## As4CeLiNi4 (No. 51)
DFT-r2SCAN results
total magnetic moment per atom: 0.00 μB per atom

## BrRa2Sb (No. 141)
HSEsol results
total magnetic moment per atom: 0.00 μB per atom